Computed values

Crystal	Symmetry	System	Method	Result
infinite-layer SrCuO2	P4/mmm	at 4 GPa	optB88-vdW	average DOS within approximately ±0.2 eV of the Fermi level 0.182 states/eV per atom; Fermi velocity averaged over the Fermi surface 6.641 10⁵ m/s
beta-MoB	Cmcm	+0.5% biaxial strain in the (100) plane	PBEsol	average DOS within approximately ±0.2 eV of the Fermi level 0.454 states/eV per atom; Fermi velocity averaged over the Fermi surface 5.737 10⁵ m/s; energy difference ΔE with respect to the unstrained lattice 0.977 meV atom⁻¹; average in-plane stress (tensile positive) 3.035 GPa
Ni$_5$GaAs	P4/mmm	-	rMS-RPBEl	average DOS within approximately ±0.2 eV of the Fermi level 0.234 states/eV per atom
ZrNbCN	Pmma	+0.5% biaxial strain parallel to (001)	LDA	average DOS within approximately ±0.2 eV of the Fermi level 0.254 states/eV per atom
Ti$_3$WRu$_3$Co	P4mm	-	r²SCAN	average DOS within approximately ±0.2 eV of the Fermi level 0.375 states/eV per atom; spin polarization ratio near the Fermi energy 15.55 %; Voigt–Reuss–Hill shear modulus 112.3 GPa; modulus of elasticity (Hill average) 290.5 GPa; elastic modulus C$_{11}$ 404.2 GPa; elastic modulus C$_{12}$ 138.0 GPa
YAgSn	P63mc	-	PBEsol	average DOS within approximately ±0.2 eV of the Fermi level 0.176 states/eV per atom
BaCo$_3$Ni$_2$	P6/mmm	in the unit cell of BaRh$_3$Ni$_2$	r²SCAN	average DOS within approximately ±0.2 eV of the Fermi level 0.937 states/eV per atom; spin polarization ratio near the Fermi energy -73.69 %; maximum local spin moment 1.993 Bohr magnetons
Cd$_2$SeTe	Amm2	-	r2SCAN+rVV10	average DOS within approximately ±0.2 eV of the Fermi level 0.174 states/eV per atom; Fermi velocity averaged over the Fermi surface 4.352 10⁵ m/s
alpha-NbPt$_3$	-	-	LDA	average DOS within approximately ±0.2 eV of the Fermi level 0.611 states/eV per atom
OsRhPtNi	Pmmm	+3.6% biaxial strain in the (010) plane	rSCAN	average DOS within approximately ±0.2 eV of the Fermi level 1.550 states/eV per atom; Fermi velocity averaged over the Fermi surface 2.862 10⁵ m/s
Co3CuAl3	R3m	+1.5% uniaxial strain along [0001]	HSE06	average DOS within approximately ±0.2 eV of the Fermi level 0.332 states/eV per atom; spin polarization ratio near the Fermi energy -28.95 %; maximum local spin moment 2.077 Bohr magnetons
CuAlGaTe$_4$	P222	-	LAK	average DOS within approximately ±0.2 eV of the Fermi level 0.490 states/eV per atom
Ni$_2$Cu$_2$InSb	P$\bar{6}$m2	-	SOGGA	average DOS within approximately ±0.2 eV of the Fermi level 0.244 states/eV per atom
Au4In3Sb3	P3m1	+2% biaxial strain in the (0001) plane	r²SCAN	average DOS within approximately ±0.2 eV of the Fermi level 0.358 states/eV per atom; energy difference ΔE with respect to the unstrained lattice 5.527 meV atom⁻¹; average in-plane stress (tensile positive) 1.885 GPa
Ta$_5$Rh	Cmmm	uniaxial strain ∥ [100]: +3%	HSE03	average DOS within approximately ±0.2 eV of the Fermi level 0.607 states/eV per atom; energy difference ΔE with respect to the unstrained lattice 7.462 meV atom⁻¹; uniaxial stress (+ tensile, − compressive) 4.570 GPa
AsTe	Fm-3m	+3.6% shear strain between [001] and [110]	r²SCAN	average DOS within approximately ±0.2 eV of the Fermi level 0.481 states/eV per atom; Fermi velocity averaged over the Fermi surface 15.86 10⁵ m/s